First-principles data

Al2TaSe4 [P-3m1] | r²SCAN+rVV10 | density: 5.67 g/cm^3 | formation energy with respect to competing phases: 241 meV atom⁻¹ | cohesive energy (E_coh): 4.50 eV atom⁻¹ | D(E_F): 0.25 per eV per atom
Ir4GaGe4 [No. 116] | DFT-r2SCAN | density: 12.72 g/cm^3 | formation energy with respect to competing phases: 43 meV atom⁻¹ | cohesive energy (E_coh): 5.54 eV atom⁻¹ | D(E_F): 0.31 per eV per atom
Bi2Te3 [P-31c] | r²SCAN+D4 | density: 7.18 g/cm^3 | formation energy with respect to competing phases: 13 meV atom⁻¹; vs experiment: Bi2Te3 (R-3m): density 7.73 g/cm³ (298 K)
K2FeAlO4 [C2221] | r²SCAN+U | density: 3.02 g/cm^3 | formation energy with respect to competing phases: 40 meV atom⁻¹
CsRb3InHf2ZrSbO12 [No. 1] | DFT-r2SCAN | density: 5.78 g/cm^3 | formation energy with respect to competing phases: 57 meV atom⁻¹
Ba2PbMoO6 [No. 36] | DFT-r2SCAN | density: 5.27 g/cm^3 | formation energy with respect to competing phases: 77 meV atom⁻¹ | cohesive energy (E_coh): 5.39 eV atom⁻¹
ZnBeTe2 [No. 160] | DFT-r2SCAN | density: 5.34 g/cm^3 | formation energy with respect to competing phases: 29 meV atom⁻¹ | cohesive energy (E_coh): 2.94 eV atom⁻¹
Bi8Se [No. 164] | r²SCAN+rVV10 | density: 9.85 g/cm^3 | formation energy with respect to competing phases: 90 meV atom⁻¹ | cohesive energy (E_coh): 2.55 eV atom⁻¹ | D(E_F): 0.77 per eV per atom
MgFe5V6O24 [No. 1] | r²SCAN+U | density: 3.53 g/cm^3 | formation energy with respect to competing phases: 28 meV atom⁻¹
GdAg8Hg15ZnB7Se32 [No. 81] | DFT-r2SCAN | density: 7.08 g/cm^3 | formation energy with respect to competing phases: 63 meV atom⁻¹ | cohesive energy (E_coh): 2.75 eV atom⁻¹
NaPuO3 [No. 62] | DFT-r2SCAN | density: 7.64 g/cm^3 | formation energy with respect to competing phases: 66 meV atom⁻¹ | cohesive energy (E_coh): 5.30 eV atom⁻¹
YAu3 [No. 59] | DFT-r2SCAN | density: 14.22 g/cm^3 | cohesive energy (E_coh): 4.36 eV atom⁻¹ | D(E_F): 0.324 per eV per atom
LiB28N28 [No. 10] | r²SCAN+rVV10 | density: 2.35 g/cm^3 | formation energy with respect to competing phases: 25 meV atom⁻¹ | cohesive energy (E_coh): 6.84 eV atom⁻¹
KSc24B12Sb6N15 [P-31m] | DFT-PBEsol | density: 4.55 g/cm^3 | formation energy with respect to competing phases: 34 meV atom⁻¹ | D(E_F): 0.19 per eV per atom
Al2N3H3 [No. 36] | DFT-r2SCAN | density: 2.33 g/cm^3 | formation energy with respect to competing phases: 34 meV atom⁻¹ | cohesive energy (E_coh): 4.52 eV atom⁻¹
ScTiCu2As3 [R3m] | DFT-r2SCAN | density: 6.13 g/cm^3 | formation energy with respect to competing phases: 23 meV atom⁻¹ | cohesive energy (E_coh): 4.32 eV atom⁻¹ | D(E_F): 0.20 per eV per atom